DFT results

| compound | space group | system | theory | remark | result |
|---|---|---|---|---|---|
| RhNb | - | slab cut parallel to the (001) plane, approximately 11 Å thick, with Ta on the outermost Nb sites | PBEsol | - | mean distance to the nearest neighbour 2.642 Å; height between the outermost atoms 9.100 Å; distance from a replaced site to the nearest atom of the rest of the film 2.610 Å |
| orthorhombic Al₃InAs₂Sb₂ | Cmm2, no. 35 | neutral Sb-on-In antisite defect (Sb_In), pure-element reservoirs, 32-atom supercell | PET-OMat-S (machine-learned potential) | - | formation energy 1.32 eV |
| TaVGe | P4/nmm | (100) surface, 8.9 Å film | PBEsol | - | density of states within about 0.2 eV of the Fermi level 0.795 states/eV per atom |
| monoclinic FeB₂O₄ | C2/c, no. 15 | - | PBEsol+DMFT | not the ground state | largest lasting moment of a d shell in the paramagnet 3.858 μB; largest instantaneous moment of a d shell 3.878 μB |
| HfZr3N4O2 | Amm2 | - | MACE-MPA-0 (machine-learned potential) | - | formation energy -2.14 eV per atom |
| Heusler GaCo₂Ti | - | - | r2SCAN | - | density of states within about 0.4 eV of the Fermi level 0.411 states/eV per atom; spin polarisation near the Fermi level 59.13 %; largest spin moment on one atom 0.812 μB |
| MnS2 | - | Fe substituting for Mn in a sheet, 14.3% Fe | HSEsol | doubtful: the k-mesh, or the interpolation on it, may be too coarse | work function 6.56 eV |
| tetragonal Ni₅HfSc₄ | P4/mmm, no. 123 | - | SOGGA | doubtful: it includes the strain energy of another functional's geometry | formation energy -0.46 eV per atom |
| triclinic Al₂Ga₄AsSb₅ | P1, no. 1 | Sn at the Ga position (Sn_Ga) (next to 4 Sb), substitution level 1/12 | r2SCAN | doubtful | substitution energy 1.21 eV |
| monoclinic Zr₄AsSeS₄ | Cm, no. 8 | - | HSE06 | - | density of states within about 0.4 eV of the Fermi level 0.342 states/eV per atom |
| orthorhombic Ga₂Nb₅TaN₂ | Amm2, no. 38 | - | PET-OMat-S (machine-learned potential) | - | bulk modulus 189 GPa |
| hexagonal Ga₂Cu₃Sc | P6₃/mmc, no. 194 | - | LDA | - | density of states within about 0.4 eV of the Fermi level 0.371 states/eV per atom |
| tetragonal Tl₂MgSiTe₄ | I-42m, no. 121 | (100)-oriented surface, 4.2 Å slab | r2SCAN+SOC | - | theoretical band gap 0.97 eV |
| tetragonal Na₃SbS₄ | - | (001)-oriented surface, 10.8 Å slab | PBEsol | - | ionization potential 6.18 eV |
| monoclinic Zn₂Ca₂Sr | C2/m, no. 12 | La at the Sr position (La_Sr), substitution level 1/5 | r2SCAN | - | density of states within about 0.4 eV of the Fermi level 0.817 states/eV per atom |
| tetragonal PtCoZr₄ | I422, no. 97 | - | EAM (force field) | - | volume 19.6 Å³ per atom |
| trigonal Zn₂CdMgTe₄ | P3m1, no. 156 | - | HSE06 | - | volume 31.7 Å³ per atom |
| orthorhombic SnBa₃Te₄ | Pmm2, no. 25 | - | HSE06 | - | lattice constant a 4.843 Å; lattice constant b 13.79 Å; lattice constant c 4.997 Å; density 5.182 g/cm³; mean distance to the nearest neighbour 3.318 Å; mean distance from Ba to its 6 nearest neighbours 3.486 Å |
| monoclinic AgIBr₂ | C2/m, no. 12 | (100)-oriented surface, 7.4 Å slab | r2SCAN | - | mean distance to the nearest neighbour 2.737 Å; distance between the film's outermost nuclei 6.198 Å; shortest distance between two atoms 2.707 Å |
| trigonal CoLaPoO₆ | P312, no. 149 | (11-20)-oriented surface, 10.4 Å slab | HSE06 | - | largest spin moment on one atom 1.365 μB |
| monoclinic PbHfCa₂O₆ | P2₁/c, no. 14 | (010)-oriented surface, 11.6 Å slab | HSE06 | - | theoretical band gap 3.40 eV |
| orthorhombic ZnInScSe₃ | Cmcm, no. 63 | (110)-oriented surface, 3.7 Å slab | optPBE-vdW | - | electron affinity 4.00 eV |
| orthorhombic Sn₃Pd₆Sr₃AsP₂ | Fmm2, no. 42 | - | PET-MAD-S 1.6 (machine-learned potential) | - | bulk modulus 76 GPa |
| wolframite-type TaGaO₄ | P2/c, no. 13 | (010)-oriented surface, 5.6 Å slab | HSE06 | doubtful: the cells may differ in a second way, such as a distortion that only some of them made, so their differences needn't come from the stated change | electron affinity 3.17 eV |
| orthorhombic Al₂InNP₂ | Imm2, no. 44 | - | vdW-DF2 | doubtful: it includes the strain energy of another functional's geometry | formation energy -0.68 eV per atom |
| orthorhombic GaTa₄Te₂Se₂S₄ | Imm2, no. 44 | - | PET-MAD-S 1.6 (machine-learned potential) | - | bulk modulus 58 GPa |
| rhombohedral Mn₃Ta₂Ge | R-3m, no. 166 | Hf at the Ta position (Hf_Ta), substitution level 1/8 | PBEsol+DMFT | - | largest lasting moment of a d shell in the paramagnet 1.249 μB; largest instantaneous moment of a d shell 2.325 μB |
| AgCu | P4/mmm | - | EAM (force field) | - | shear modulus (Hill average) 28.47 GPa; Young's modulus (Hill average) 78.92 GPa; elastic constant C11 145.3 GPa; elastic constant C12 83.79 GPa; elastic constant C13 113.6 GPa; elastic constant C33 132.1 GPa |
| orthorhombic RuHfSi | Pnma, no. 62 | (010)-oriented surface, 6.1 Å slab | r2SCAN+SOC | - | density of states within about 0.2 eV of the Fermi level 0.568 states/eV per atom |
| cubic Ga₂Ta₃N | P4₁32, no. 213 | (001)-oriented surface, 5.2 Å slab | r2SCAN | - | density of states within about 0.2 eV of the Fermi level 0.569 states/eV per atom |
| hexagonal Bi₂AlZr₃Hf₃ | P-62m, no. 189 | neutral Zr-on-Bi antisite defect (Zr_Bi), pure-element reservoirs, 27-atom supercell | r2SCAN | - | formation energy 3.36 eV |
| cubic Rb₃OI | Pm-3m, no. 221 | Br at the I position (Br_I), substitution level 1/7 | r2SCAN+D4 | - | theoretical widest gap near the Fermi level 0.996 eV; theoretical gap between filled and empty levels 0.996 eV |